First-principles data

- MgNZr2 (R3m, no. 160), neutral nitrogen monovacancy (VN), 28-atom cell: r2SCAN+rVV10 near-Fermi-level density of states (DOS, window half-width ≈ 0.4 eV) 0.633 states/eV per atom
- Hf2S3Se3V (P1, no. 1): HSE06+D3(BJ) near-Fermi-level density of states (DOS, window half-width ≈ 0.4 eV) 0.076 states/eV per atom, spin polarization near EF 78.52 %, largest local magnetic moment (spin contribution) 1.165 Bohr magnetons
- AlPd12Sc3 (P4/mmm, no. 123), neutral interstitial boron atom (B(i)), 32-atom cell: r²SCAN near-Fermi-level density of states (DOS, window half-width ≈ 0.4 eV) 0.447 states/eV per atom
- C2N4Ti5V (Cm, no. 8), hafnium-for-titanium substitution (Hf(Ti)) (site 4 of 5), 1 in 15: PBEsol near-Fermi-level density of states (DOS, window half-width ≈ 0.4 eV) 0.378 states/eV per atom
- Mo3S5Te3Zr (P3m1, no. 156), phosphorus-for-sulfur substitution (PS) (site 4 of 5), 1 in 20: LDA near-Fermi-level density of states (DOS, window half-width ≈ 0.4 eV) 0.284 states/eV per atom, net spin magnetic moment per cell 0.000 Bohr magnetons, largest local magnetic moment (spin contribution) 0.000 Bohr magnetons
- GeN2Sc3 (P63/mmc, no. 194), neutral scandium monovacancy (VSc) (6-fold site), 36-atom cell: MS-B86bl near-Fermi-level density of states (DOS, window half-width ≈ 0.4 eV) 0.171 states/eV per atom
- MoN8Ta2W5 (P1, no. 1), chlorine-for-nitrogen substitution (ClN) (site 8 of 8), 1 in 16: PBEsol near-Fermi-level density of states (DOS, window half-width ≈ 0.4 eV) 0.439 states/eV per atom
- Hf5Ru6Ta (Immm, no. 71), neutral ruthenium antisite on the hafnium site (RuHf) (site 2 of 3), 24-atom cell: MS0 near-Fermi-level density of states (DOS, window half-width ≈ 0.4 eV) 0.492 states/eV per atom
- O8TiV2W (Cmmm, no. 65), niobium-for-vanadium substitution (Nb(V)), 1 in 4: PBEsol near-Fermi-level density of states (DOS, window half-width ≈ 0.4 eV) 0.467 states/eV per atom, spin polarization near EF 37.15 %, net spin magnetic moment per cell 6.052 Bohr magnetons, largest local magnetic moment (spin contribution) 1.429 Bohr magnetons
- HfO8Ti2W (C2, no. 5), neutral interstitial hafnium (Hf(i)), 36-atom cell: r2SCAN+D3(BJ) near-Fermi-level density of states (DOS, window half-width ≈ 0.4 eV) 0.238 states/eV per atom, spin polarization near EF 54.90 %, net spin magnetic moment per cell 3.97 Bohr magnetons, largest local magnetic moment (spin contribution) 0.580 Bohr magnetons
- CaNi5 (P6/mmm, no. 191), neutral interstitial hydrogen atom (H(i)), 36-atom cell: r2SCAN+rVV10 near-Fermi-level density of states (DOS, window half-width ≈ 0.4 eV) 0.986 states/eV per atom, spin polarization near EF -62.64 %, net spin magnetic moment per cell 14.66 Bohr magnetons, largest local magnetic moment (spin contribution) 0.613 Bohr magnetons
- LuPd2Si2 (I4/mmm, no. 139): HISS near-Fermi-level density of states (DOS, window half-width ≈ 0.4 eV) 0.336 states/eV per atom